First-principles data

- pristine Ni(111), ordered monolayer of the thiol C11H24OS (R-SH → RS* + ½ H2, R = 11-hydroxyundecyl), 3.85 molecules per nm², 1 per cell: rev-vdW-DF2 (remark: this kind of calculation missed its lab check) film thickness from the topmost atom of the uncoated substrate to the topmost atom of the monolayer, ignoring hydrogen 11.1 Å